Calculated properties

[r2SCAN] amorphous phase of In-Ga-Zn-O with 1:1:2 cation stoichiometry, Ga atom (with a share of the trapped electrons; neighbours O at 1.87, 1.90 and 1.93 Å; nearest metal Zn at 2.53 Å; 1.55 Å from the defect) at an O vacancy (charge 0; the missing O was bonded to 1 Ga and 2 Zn; nearest metals Ga at 1.5 Å, Zn at 1.6 Å, Zn at 1.7 Å, Zn at 3.2 Å and Ga at 3.3 Å) (remark: a learned potential made the glass): gain of s electrons in the atom's sphere (relative to the same atom without the defect) = 0.06
[LDA] planar-constrained hexagonal h-AlN with 29.2% of the cations replaced by Sc, fully relaxed Al34Sc14N48 supercell, one special quasi-random structure: lattice constant a = 3.389 Å, lattice constant c = 4.219 Å
[CCSD(T)//ωB97X-D3(BJ)] the gas-phase dissociative ionization e⁻ + GaOBr → GaO + Br⁺ + 2 e⁻ (remark: not checked against measurements): thermochemical threshold energy at 0 K = 14.86 eV
[r2SCAN-D4//ωB97X-D3(BJ)] the product complex of the gas-phase abstraction RuCl4 + SiH3 → RuCl3 + SiH3Cl, doublet (remark: not checked against measurements; a ground state's spin is unsure): enthalpy at 298 K relative to the separated reactants = -266.5 kJ/mol
[PBE0-D3(BJ)//ωB97X-D3(BJ)] gas-phase dissociative electron attachment e⁻ + SiHMe(OEt) → SiHMe + OEt⁻ (remark: not checked against measurements): thermochemical threshold energy at 0 K = 2.28 eV
[HSE06] Si DB (SiO2≡Si•) near the SiO2/strained Si0.75Ge0.25(110) interface (Si0.75Ge0.25 lattice-matched to Si), 1.4 Å into the amorphous SiO2 from interface 1, total charge 0, reaction: Si• + H2 → Si-H + H (remark: one path at one site in one model; the released atom ends up bonded, not free; this method missed its lab check): energy of the initial state relative to the neutral dangling bond alone and H2 in the gas = 0.16 eV, energy of the transition state relative to the neutral dangling bond alone and H2 in the gas = 1.02 eV, energy of the final state relative to the neutral dangling bond alone and H2 in the gas = 0.14 eV, reaction energy from separated reactants to separated products = 0.73 eV
[TASK on r2SCAN geometries] BP (space group No. 216), (110) antiphase boundary, spacing between periodic images d = 30 Å (remark: not checked against measurements): calculated band gap narrowing = 0.169 eV, valence band edge relative to the perfect crystal's = 0.028 eV, conduction band edge relative to the perfect crystal's = -0.142 eV
[r2SCAN on HSE06 geometries] alpha-quartz SiO2 (space group P3221), B on Si's site next to Ge on Si's site, charge +1, spin 1, about C1 symmetry, nucleus: O with 1 B at 1.46 Å and 1 Si at 1.69 Å, with the most spin (remark: HSE06, which gave the structure, may spread the hole too far): quadrupole coupling eQVzz/h of ¹⁷O = 8.56 MHz, net spin on the atom (in its Voronoi cell) = 0.482 electrons
[rev-vdW-DF2] parallel InSe bilayer along the AbbA BccB → AbbA CaaC sliding path, out-of-plane pressure of 1 GPa, stacking labeled bottom to top, anions in uppercase (remark: not checked against measurements; sensitive to the choice of valence shells): energy of a shear domain wall (Frenkel-Kontorova model) = 0.799 eV/nm, energy of a tensile domain wall (Frenkel-Kontorova model) = 1.320 eV/nm, width of a tensile domain wall (Frenkel-Kontorova model) = 4.40 nm
[r2SCAN+rVV10] rearranged bare monoclinic HfO2(001) after replacement of 2.8 O/nm² with 2 F each, reaction O(surface) + F2(g) → 2 F(surface) + 1/2 O2(g), simulation cell with a 1.05 nm² cross-section parallel to the surface (remark: not checked against measurements): mean reaction energy (from zero up to this coverage) = -6.03 eV
[CCSD(T)//ωB97X-D3(BJ)] gaseous BI2, name: boron diiodide (remark: not checked against measurements): vertical ionization energy = 7.74 eV, adiabatic electron affinity = 1.96 eV, anion vertical detachment energy = 2.69 eV
[r2SCAN] B4C (space group No. 8), point defect Sn(C), at the 2a Wyckoff position with 6 B nearest neighbours, average distance 1.74 Å (remark: this charge state isn't settled): Bader charge of the Sn atom (defect charge +1) = 0.82 e
[ωB97M-V without VV10//ωB97X-D3(BJ)] gaseous AlF(NH2)2, name: diamidofluoroaluminium (remark: not checked against measurements): mean static electronic polarizability = 6.19 Å³
[r2SCAN-D4//ωB97X-D3(BJ)] dissociative ionization of gaseous Ge(NH2)3 to Ge(NH2)2⁺ + NH2 + 2e⁻ by electron impact (remark: not checked against measurements): thermochemical threshold energy at 0 K = 9.98 eV
[transition-state theory on RPBE//r2SCAN+rVV10] H-covered Si(001)-2×1, reaction H* + H* → H2(g) (recombinative desorption) at facing atoms of two dimer rows (Si-H and Ge-H), 2.36 nm² cell (remark: r2SCAN+rVV10 missed its lab check on barriers; the path was followed in a higher electronic state): log10 of the rate constant of crossing the barrier in s⁻¹ (400 °C) = -1.8, log10 of the rate constant of crossing the barrier in s⁻¹ (600 °C) = 1.7, log10 of the rate constant of crossing the barrier in s⁻¹ (800 °C) = 3.8, log10 of the rate constant of crossing the barrier in s⁻¹ (1000 °C) = 5.4
[r2SCAN+rVV10] bare TiN(100) slab, reaction triazole → C2H2N3* + H* (by N-H scission, on the surface's metal atoms; triazole = 1,2,4-triazole), cell footprint 1.16 nm² (remark: not checked against measurements): reaction energy (from the separated reactants to the adsorbed products) = -1.84 eV
[r2SCAN+rVV10] wurtzite GaN with Sc on 8.33% of the cation sites, (0001) film at -3% biaxial strain, one quasi-random Ga44Sc4N48 cell (remark: this method missed its lab check): optical permittivity perpendicular to c = 5.33, optical permittivity along c = 5.69
[r2SCAN] Rh (space group Fm-3m), free-standing 1.21 nm thick (110) film, 9 atomic layers, with 9.8 O atoms/nm² adsorbed in an ordered layer on the top face (remark: this method missed its lab check on elements' work functions; magnetic here, unlike the bulk, perhaps spuriously): work function (mean of the top and bottom faces) = 5.94 eV
[r2SCAN] low-density amorphous InGaZnO4 (5.53 g/cm³), In atom (bonded to 5 O; 3.77 Å from the defect) at interstitial H (charge -1; as a hydroxyl; nearest metals Ga at 2.4 Å, In at 2.6 Å, In at 2.8 Å, Ga at 2.8 Å and In at 2.8 Å) (remark: not checked against measurements; a learned potential made the glass; the structure isn't a minimum in HSE06; metals trap two of the electrons, and in HSE06 such forms are almost never as stable as charge +1; includes a lasting rearrangement of the glass; without the cell's charged background, about 0.2 eV higher per unit of positive charge; with the core hole its sign may differ): initial-state In 1s binding-energy shift (relative to its element's mean in the defect-free film) = -0.33 eV, initial-state In 1s binding-energy shift (relative to the same atom without the defect) = -0.25 eV
[RPBE//rev-vdW-DF2] the reaction Ru(C6H6)(chd)* → Ru(C6H6)* + chd* on Ru(0001) precovered with 5.0 O per nm², 1.59 nm² cell, chd: 1,3-cyclohexadiene (remark: the path may rise further; any barrier to entering the layer is left out; only an estimate, as no saddle converged): energy of the transition state relative to the gas-phase reactant = 1.85 eV
[r2SCAN on r2SCAN+rVV10 geometries] a-Al2O3 (7.2 OH/nm²), Br atom (bonded to Al of the surface) of reacted SiBr4 (split into Br3HOSi (with OH from the slab, with no bond to the surface) and Br (on Al)), θ = 0.90 nm⁻² (remark: one small patch, and a learned potential made the glass; the surface is metastable, as it has a lower form; other products may be lower): Bader charge of Br (ground state) = -0.80 e, Bader charge of Br (with the core hole, counting its charge) = 0.04 e, adsorbate's gain of Bader electrons with the core hole (which overstates the charge transfer) = 0.13
[r2SCAN+rVV10] β-Si3N4(0001) with mixed NH2 (6.0 per nm²) and NH (6.0 per nm²) termination, reaction N-H* + ZrCl4 → N-ZrCl3* + HCl (first ligand exchange), cell cross-section 1.50 nm² parallel to the surface (remark: not checked against measurements; other bonds change too): adsorption energy before reaction (negative if bound) = -1.54 eV
[RPBE + dilute-defect thermodynamics] TiAl2 (space group No. 65), Ti content 0.2 at.% above stoichiometry, b axis longer than a (remark: the same calculation in r2SCAN missed its lab check on diffusion in compounds): effective activation energy at 300 °C of diffusion by the Al vacancy, formation plus migration (along b) = 2.72 eV, effective activation energy at 300 °C of diffusion by the Ti vacancy, formation plus migration (along b) = 4.17 eV, effective activation energy at 300 °C of diffusion by the Ti antisite-vacancy pair, formation plus migration (along b) = 2.78 eV, effective activation energy at 300 °C of diffusion by the Al interstitial, formation plus migration (along b) = 5.66 eV
[RPBE//r2SCAN+rVV10] Cl-covered Si(100) at 6.8 Cl atoms/nm², starting from the clean p(2×2) buckled-dimer surface, reaction Cl(g) → Cl(surface), simulation cell with a 1.18 nm² cross-section parallel to the surface (remark: r2SCAN+rVV10 missed its lab check on metals): mean reaction energy (from zero up to this coverage) = -3.65 eV